| compound | case | method | remark | result |
|---|---|---|---|---|
| the reaction Ru(dmbd)(CO)* → Ru(dmbd)* + CO* on Ru(10-15) | dmbd: 2,3-dimethylbutadiene | rev-vdW-DF2 | this method missed its lab check | activation barrier from the adsorbed reactant 0.27 eV |
| dissociation of adsorbed CH3CH(CH3)OH into adsorbed CH3CH(CH2)OH and H on F-precovered Ir(111) (11.6 F atoms per nm²) | cell cross-section 1.03 nm^2 | rev-vdW-DF2 | this method missed its lab check on clean surfaces' barriers | activation barrier from the adsorbed reactant 0.48 eV; energy of the transition state less that on the clean surface, both relative to the gas -1.61 eV |
| SiH2I* → SiH2* + I* on the Mo/Si-terminated (110) surface of tetragonal MoSi2 | - | RPBE//rev-vdW-DF2 | - | activation barrier from the adsorbed reactant 0.30 eV |
| AlHBr(ads) → AlH(ads) + Br(ads) on Al3Sc(111) with mixed Al/Sc termination | - | rev-vdW-DF2 | this method missed its lab check | activation barrier from the adsorbed reactant 0.23 eV |
| the reaction cyclo[C(CH2CH3)CH2CH2CH2CH2CH2]* → cyclo[C(CH2CH3)CH2CH2CH2CH2CH]* + H* on Mo(321) | - | rev-vdW-DF2 | this method missed its lab check | activation barrier from the adsorbed reactant 0.20 eV |
| W(110) surface reaction cyclo[CH(O)CH2CH2CHCHCH]* → 1,3-cyclohexadiene* + O* | chd: 1,3-cyclohexadiene | optB88-vdW//rev-vdW-DF2 | the same calculation in rev-vdW-DF2 missed its lab check | activation barrier from the adsorbed reactant 0.27 eV |
| elementary step CH3C(C)CH3* + * → CH3C(C)CH2* + H* on Al3Ti(110) with Al termination | - | rev-vdW-DF2 | this method missed its lab check | activation barrier from the adsorbed reactant 1.18 eV |
| formation of cyclo[CCCHCHCH]* and H* from cyclo[CCHCHCHCH]* on the RhAl(110) facet with Al/Rh termination | - | optB88-vdW//rev-vdW-DF2 | the same calculation in rev-vdW-DF2 missed its lab check | activation barrier from the adsorbed reactant 0.65 eV |
| elementary step cyclo[CH(O)CHCHCHCHCHCHCH]* → cyclo[C(O)CHCHCHCHCHCHCH]* + H* on the Cu(111) surface | - | rev-vdW-DF2 | this method missed its lab check | activation barrier from the adsorbed reactant 0.67 eV |
| bond scission in CH3CH2CH2C* yielding CH3CH2CHC* + H* on Si-terminated TiSi(210) (axes chosen so that b < c < a) | - | rev-vdW-DF2 | this method missed its lab check | activation barrier from the adsorbed reactant 0.59 eV |
| bond scission of adsorbed CH3COH that gives CH2COH* and H* on rhodium (111) | - | optB88-vdW//rev-vdW-DF2 | the same calculation in rev-vdW-DF2 missed its lab check | activation barrier from the adsorbed reactant 0.61 eV |
| dissociation of adsorbed CHOH into adsorbed CH and OH on the Si-terminated Mo3Si(110) surface | - | r2SCAN+rVV10//rev-vdW-DF2 | the same calculation in rev-vdW-DF2 missed its lab check | activation barrier from the adsorbed reactant 0.48 eV |
| the reaction SiH2I* → SiHI* + H* on Si-terminated NiSi2(111) | - | rev-vdW-DF2 | this method missed its lab check | activation barrier from the adsorbed reactant 0.69 eV |
| CH3Cl(ads) → CH3(ads) + Cl(ads) on Ni-terminated δ-Ni2Si(100) (axes b < a < c) | - | optB88-vdW//rev-vdW-DF2 | the same calculation in rev-vdW-DF2 missed its lab check | activation barrier from the adsorbed reactant 0.73 eV; energy of the transition state relative to the gas-phase reactant -0.07 eV |
| CH3OH* fragmentation step giving CH3* + OH* on a θ-CuAl2(001) slab terminated by Al | - | r2SCAN+rVV10//rev-vdW-DF2 | the same calculation in rev-vdW-DF2 missed its lab check | activation barrier from the adsorbed reactant 1.17 eV; energy of the transition state relative to the gas-phase reactant 0.26 eV |
| splitting of an adsorbed O2 molecule into 2 O adatoms on Pt(111) | - | rev-vdW-DF2 | this method missed its lab check | activation barrier from the adsorbed reactant 0.33 eV; energy of the transition state relative to the gas-phase reactant -0.53 eV |